Calculated properties

Task: estimate the HSE06 hybrid DFT result for NiTcI6 (P-31m, no. 162).
Answer: sizes of the largest moments within atomic spheres (Tc) 2.40 μB and sizes of the largest moments within atomic spheres (Ni) 1.50 μB

Task: estimate the r2SCAN meta-GGA result for Mg2Pd3Pt3 (Pmmm, no. 47).
Answer: elastic constant (C44) 77.0 GPa, elastic constant (C55) 85.8 GPa and elastic constant (C66) 70.4 GPa

Q: What does r2SCAN meta-GGA give for HfTi2Sn (Cmcm, no. 63)?
A: The resistivity times mean free path along worst axis is 76.2 ×10⁻¹⁶ Ω m².

Task: estimate the r2SCAN meta-GGA result for RbHg(HF2)F4 (P-1, no. 2).
Answer: electron mass (at 24° from [11−1]) 28 m_e

Task: estimate the r2SCAN+U result for YNi2SbO6 (R3, no. 146).
Answer: electrons per atom (filled shells, Y 4d) 1.2, band centre from the valence band top (filled shells, Y 4d) -3.39 eV, electrons per atom (filled shells, Ni 3d) 8.2, band centre from the valence band top (filled shells, Ni 3d) -2.54 eV, electrons per atom (filled shells, Sb 5s) 0.7 and band centre from the valence band top (filled shells, Sb 5s) -8.09 eV

Q: What does r2SCAN+U+rVV10 give for Ca3VCl8 (R-3m, no. 166)?
A: The mean field temperature is 0.78 K, the Curie Weiss temperature is -2.3 K, the magnon bandwidth is 0.27 meV and the fastest magnon speed is 0.22 km/s.

Task: estimate the r2SCAN+rVV10 result for TlAgTcCl6 (P-31c, no. 163).
Answer: electron density of states mass 6.5 m_e, effective density of conduction states at 300 K 4.1e+20 per cm³, distance to the next conduction band of its spin 0.00 eV, hole mass 4.4 m_e, hole density of states mass 4.6 m_e and effective density of valence states at 300 K 2.5e+20 per cm³

Q: What does r2SCAN meta-GGA give for La2V2N5 (C2/m, no. 12)?
A: The nearest neighbours (V–N) is 1.72 Å and the nearest neighbours (La–N) is 2.48 Å.

Task: estimate the r2SCAN meta-GGA result for SrNi4Si2 (I4/mcm).
Answer: volume 14.0 Å³/atom

Task: estimate the r2SCAN meta-GGA result for Ag2Au3Al2 (C2/m, no. 12).
Answer: plasma frequency 6.51 eV, rms Fermi velocity 10.6 ×10⁵ m/s, resistivity times mean free path 12.7 ×10⁻¹⁶ Ω m², lowest plasma frequency 5.98 eV, highest plasma frequency 6.80 eV and resistivity times mean free path along best axis 11.8 ×10⁻¹⁶ Ω m²

Task: estimate the r2SCAN meta-GGA result for Ti5Si4 (Pnma, no. 62).
Answer: volume 15.1 Å³/atom

Q: What does r2SCAN meta-GGA give for Ru3P2 (P-3m1)?
A: The reflectance (450 nm) is 47 %, the reflectance (550 nm) is 47 %, the reflectance (633 nm) is 44 % and the reflectance (650 nm) is 43 %.

Task: estimate the r2SCAN+rVV10 result for C10H18Cl4CuN4 (P-1, no. 2).
Answer: electrons per atom (filled shells, N 2p) 3.6, band centre from the valence band top (filled shells, N 2p) -6.56 eV, electrons per atom (filled shells, H 1s) 0.7, band centre from the valence band top (filled shells, H 1s) -5.96 eV, electrons per atom (filled shells, Cu 3d) 9.3 and band centre from the valence band top (filled shells, Cu 3d) -1.77 eV

Task: estimate the r2SCAN meta-GGA result for Fe2RhPt3 (Cmmm, no. 65).
Answer: volume 14.2 Å³/atom

Task: estimate the r2SCAN+rVV10 result for NaAgBiCl6 (C2/c, no. 15).
Answer: calculated band gap 0.52 eV

Q: What does r2SCAN meta-GGA give for Rb3Ba2RhO6 (C2/m, no. 12)?
A: The electron effective mass is 3.60 m_e.